We ran DFT-r2SCAN on an In atom (bonded to 5 O and 1 H; to 5 O without the defect; 1.85 Å from the defect) at interstitial H (charge -1; as H on metal; nearest metals Zn at 1.8 Å, In at 1.8 Å, In at 2.7 Å, Zn at 3.3 Å and Zn at 3.3 Å) in amorphous phase of In-Ga-Zn-O with 3:2:1 cation stoichiometry (remark: not checked against measurements; a learned potential made the glass; usually not the lowest form at this charge; without the cell's charged background, about 0.2 eV higher per unit of positive charge; with the core hole its sign may differ) and found that its initial-state chemical shift of the In 1s binding energy from its mean in the defect-free film is 0.12 eV and its In 1s binding energy shift without final-state effects, relative to the same atom in the absence of the defect is -0.20 eV.

When an In atom (neighbours O at 2.09, 2.11, 2.13, 2.19 and 2.19 Å; nearest metal Zn at 3.38 Å; 2.41 Å from the defect) at an O vacancy (charge +2; the missing O was bonded to 4 In; nearest metals In at 2.2 Å, In at 2.4 Å, In at 2.6 Å, Ga at 2.7 Å and In at 2.8 Å) in amorphous phase of In-Ga-Zn-O with 2:3:1 cation stoichiometry is calculated with DFT-r2SCAN (remark: not checked against measurements; a learned potential made the glass; without the cell's charged background, about 0.2 eV higher per unit of positive charge; with the core hole its sign may differ), the initial-state chemical shift of the In 1s binding energy from its mean in the defect-free film is 0.48 eV and the In 1s binding energy shift without final-state effects, relative to the same atom in the absence of the defect is 0.47 eV.

When an In atom (bonded to 5 O; 3.78 Å from the defect) at an O vacancy with one H 2.6 Å away (charge -1; as H on metal; the missing O was bonded to 1 In, 1 Ga and 1 Zn; the metals nearest to the vacant site are In at 1.5 Å, Ga at 1.6 Å, Ga at 2.6 Å, Ga at 3.5 Å and Ga at 3.6 Å) in amorphous InGaZnO4 is calculated with DFT-r2SCAN (remark: not checked against measurements; a learned potential made the glass; the structure isn't a minimum in HSE06; metals trap two of the electrons, and in HSE06 such forms are almost never as stable as charge +1; without the cell's charged background, about 0.2 eV higher per unit of positive charge; with the core hole its sign may differ), the initial-state chemical shift of the In 1s binding energy from its mean in the defect-free film is 0.27 eV and the In 1s binding energy shift without final-state effects, relative to the same atom in the absence of the defect is -0.45 eV.

When an In atom (bonded to 5 O; 3.77 Å from the defect) at an O vacancy with one H 3.8 Å away (charge -1; as H on metal; the missing O was bonded to 3 Ga; the metals nearest to the vacant site are Ga at 1.4 Å, In at 2.1 Å, Zn at 2.4 Å, Ga at 3.3 Å and Ga at 3.4 Å) in amorphous In-Ga-Zn oxide (In:Ga:Zn = 1:3:2) is calculated with DFT-r2SCAN (remark: not checked against measurements; a learned potential made the glass; metals trap two of the electrons, and in HSE06 such forms are almost never as stable as charge +1; without the cell's charged background, about 0.2 eV higher per unit of positive charge; with the core hole its sign may differ), the initial-state chemical shift of the In 1s binding energy from its mean in the defect-free film is 0.15 eV and the In 1s binding energy shift without final-state effects, relative to the same atom in the absence of the defect is -0.14 eV.

When an In atom (bonded to 6 O; to 5 O without the defect; 3.76 Å from the defect) at an O vacancy with one H 2.3 Å away (charge -1; as H on metal; the missing O was bonded to 3 In; the metals nearest to the vacant site are In at 1.3 Å, In at 2.0 Å, In at 2.5 Å, In at 3.7 Å and In at 3.8 Å) in amorphous In-Ga-O with In:Ga = 3:1 is calculated with DFT-r2SCAN (remark: not checked against measurements; a learned potential made the glass; the structure isn't a minimum in HSE06; it may ionize in a larger cell; metals trap two of the electrons, and in HSE06 such forms are almost never as stable as charge +1; without the cell's charged background, about 0.2 eV higher per unit of positive charge; with the core hole its sign may differ), the initial-state chemical shift of the In 1s binding energy from its mean in the defect-free film is -0.09 eV and the In 1s binding energy shift without final-state effects, relative to the same atom in the absence of the defect is -0.14 eV.

When an In atom (bonded to 5 O and 1 H; to 5 O without the defect; 2.19 Å from the defect) at an O vacancy holding one H (charge -1; as H on metal; the missing O was bonded to 3 In and 1 Ga; nearest metals In at 2.2 Å, In at 2.6 Å, Ga at 2.7 Å, In at 2.8 Å and In at 3.3 Å) in amorphous phase of In-Ga-Zn-O with 5:1:6 cation stoichiometry is calculated with DFT-r2SCAN (remark: not checked against measurements; a learned potential made the glass; it may ionize in a larger cell; metals trap two of the electrons, and in HSE06 such forms are almost never as stable as charge +1; without the cell's charged background, about 0.2 eV higher per unit of positive charge; with the core hole its sign may differ), the initial-state chemical shift of the In 1s binding energy from its mean in the defect-free film is -0.24 eV and the In 1s binding energy shift without final-state effects, relative to the same atom in the absence of the defect is -0.09 eV.

When an In atom (with a share of the trapped electrons; neighbours O at 2.13, 2.18, 2.23 and 2.28 Å; H at 2.10 Å; nearest metal In at 3.02 Å; 1.98 Å from the defect) at an O vacancy holding one H (charge -1; as H on metal; the missing O was bonded to 2 In and 1 Ga; nearest metals In at 2.0 Å, In at 2.1 Å, Ga at 2.1 Å, Zn at 2.7 Å and Zn at 3.2 Å) in amorphous phase of In-Ga-Zn-O with 2:1:1 cation stoichiometry is calculated with DFT-r2SCAN (remark: not checked against measurements; a learned potential made the glass; it may ionize in a larger cell; metals trap two of the electrons, and in HSE06 such forms are almost never as stable as charge +1; without the cell's charged background, about 0.2 eV higher per unit of positive charge; with the core hole its sign may differ), the initial-state chemical shift of the In 1s binding energy from its mean in the defect-free film is 0.43 eV and the In 1s binding energy shift without final-state effects, relative to the same atom in the absence of the defect is 0.15 eV.

We ran DFT-r2SCAN on an In atom (bonded to 6 O; 3.52 Å from the defect) at interstitial H (charge +1; as a hydroxyl; nearest metals In at 2.6 Å, Ga at 2.6 Å, In at 2.7 Å, In at 2.8 Å and In at 3.5 Å) in amorphous In-Ga-O with In:Ga = 2:1 (remark: not checked against measurements; a learned potential made the glass; without the cell's charged background, about 0.2 eV higher per unit of positive charge; with the core hole its sign may differ) and found that its initial-state chemical shift of the In 1s binding energy from its mean in the defect-free film is -0.22 eV and its In 1s binding energy shift without final-state effects, relative to the same atom in the absence of the defect is -0.02 eV.

When an In atom (bonded to 6 O; 3.97 Å from the defect) at interstitial H (charge +1; as a hydroxyl; nearest metals In at 2.7 Å, In at 2.7 Å, In at 2.7 Å, In at 3.2 Å and In at 3.2 Å) in amorphous phase of In-Ga-Zn-O with 10:1:1 cation stoichiometry is calculated with DFT-r2SCAN (remark: not checked against measurements; a learned potential made the glass; the structure isn't a minimum in HSE06; without the cell's charged background, about 0.2 eV higher per unit of positive charge; with the core hole its sign may differ), the initial-state chemical shift of the In 1s binding energy from its mean in the defect-free film is 0.09 eV and the In 1s binding energy shift without final-state effects, relative to the same atom in the absence of the defect is 0.11 eV.

When an In atom (neighbours O at 2.11, 2.12, 2.13 and 2.25 Å; H at 1.82 Å; nearest metal Zn at 3.19 Å; 1.82 Å from the defect) at an O vacancy holding one H (charge +1; as H on metal; the missing O was bonded to 4 In; nearest metals In at 1.9 Å, In at 2.4 Å, In at 2.4 Å, In at 2.8 Å and Zn at 3.5 Å) in amorphous In-Zn-O with In:Zn = 2:1 is calculated with DFT-r2SCAN (remark: not checked against measurements; a learned potential made the glass; without the cell's charged background, about 0.2 eV higher per unit of positive charge; with the core hole its sign may differ), the initial-state chemical shift of the In 1s binding energy from its mean in the defect-free film is 0.11 eV and the In 1s binding energy shift without final-state effects, relative to the same atom in the absence of the defect is 0.36 eV.

We ran DFT-r2SCAN on an In atom (bonded to 5 O and 1 H; to 6 O without the defect; 1.86 Å from the defect) at an O vacancy holding one H (charge -1; as H on metal; the missing O was bonded to 1 In and 2 Ga; nearest metals Ga at 1.3 Å, Ga at 1.8 Å, In at 2.4 Å, Ga at 3.1 Å and Ga at 3.6 Å) in amorphous In-Ga-O with In:Ga = 1:5 (remark: not checked against measurements; a learned potential made the glass; the structure isn't a minimum in HSE06; it may ionize in a larger cell; metals trap two of the electrons, and in HSE06 such forms are almost never as stable as charge +1; without the cell's charged background, about 0.2 eV higher per unit of positive charge; with the core hole its sign may differ) and found that its initial-state chemical shift of the In 1s binding energy from its mean in the defect-free film is -0.49 eV and its In 1s binding energy shift without final-state effects, relative to the same atom in the absence of the defect is -0.35 eV.

When an In atom (bonded to 6 O; 3.94 Å from the defect) at an O vacancy with one H 4.0 Å away (charge -1; as H on metal; the missing O was bonded to 2 In and 2 Zn; the metals nearest to the vacant site are Ga at 1.6 Å, In at 1.6 Å, Zn at 2.1 Å, Ga at 3.2 Å and Zn at 3.4 Å) in amorphous In-Ga-Zn oxide (In:Ga:Zn = 3:1:1) is calculated with DFT-r2SCAN (remark: not checked against measurements; a learned potential made the glass; it may ionize in a larger cell; metals trap two of the electrons, and in HSE06 such forms are almost never as stable as charge +1; without the cell's charged background, about 0.2 eV higher per unit of positive charge; with the core hole its sign may differ), the initial-state chemical shift of the In 1s binding energy from its mean in the defect-free film is -0.13 eV and the In 1s binding energy shift without final-state effects, relative to the same atom in the absence of the defect is -0.11 eV.

When an In atom (bonded to 5 O; 2.75 Å from the defect) at interstitial H (charge -1; as H on metal; nearest metals Zn at 1.7 Å, In at 2.0 Å, In at 2.8 Å, Zn at 3.1 Å and Ga at 3.4 Å) in amorphous phase of In-Ga-Zn-O with 1:1:2 cation stoichiometry is calculated with DFT-r2SCAN (remark: not checked against measurements; a learned potential made the glass; usually not the lowest form at this charge; without the cell's charged background, about 0.2 eV higher per unit of positive charge; with the core hole its sign may differ), the initial-state chemical shift of the In 1s binding energy from its mean in the defect-free film is -0.38 eV and the In 1s binding energy shift without final-state effects, relative to the same atom in the absence of the defect is -0.09 eV.

When an In atom (bonded to 6 O; 2.68 Å from the defect) at interstitial H (charge +1; as a hydroxyl; nearest metals In at 2.4 Å, In at 2.6 Å, In at 2.7 Å, In at 2.9 Å and In at 3.0 Å) in amorphous In2O3 is calculated with DFT-r2SCAN (remark: not checked against measurements; a learned potential made the glass; without the cell's charged background, about 0.2 eV higher per unit of positive charge; with the core hole its sign may differ), the initial-state chemical shift of the In 1s binding energy from its mean in the defect-free film is 0.00 eV and the In 1s binding energy shift without final-state effects, relative to the same atom in the absence of the defect is 0.22 eV.

We ran DFT-r2SCAN on an In atom (bonded to 5 O; to 6 O without the defect; 2.79 Å from the defect) at an O vacancy holding one H (charge -1; as H on metal; the missing O was bonded to 3 In and 2 Zn; nearest metals In at 1.8 Å, Zn at 2.1 Å, In at 2.3 Å, In at 2.8 Å and Zn at 2.9 Å) in amorphous In-Zn-O with In:Zn = 1:2 (remark: not checked against measurements; a learned potential made the glass; it may ionize in a larger cell; metals trap two of the electrons, and in HSE06 such forms are almost never as stable as charge +1; without the cell's charged background, about 0.2 eV higher per unit of positive charge; with the core hole its sign may differ) and found that its initial-state chemical shift of the In 1s binding energy from its mean in the defect-free film is 0.31 eV and its In 1s binding energy shift without final-state effects, relative to the same atom in the absence of the defect is 0.15 eV.

When an In atom (bonded to 5 O; 3.21 Å from the defect) at interstitial H (charge +1; as a hydroxyl; nearest metals Zn at 2.5 Å, In at 2.6 Å, In at 2.7 Å, Zn at 2.9 Å and In at 3.1 Å) in amorphous phase of In-Ga-Zn-O with 2:1:2 cation stoichiometry is calculated with DFT-r2SCAN (remark: not checked against measurements; a learned potential made the glass; without the cell's charged background, about 0.2 eV higher per unit of positive charge; with the core hole its sign may differ), the initial-state chemical shift of the In 1s binding energy from its mean in the defect-free film is -0.19 eV and the In 1s binding energy shift without final-state effects, relative to the same atom in the absence of the defect is -0.01 eV.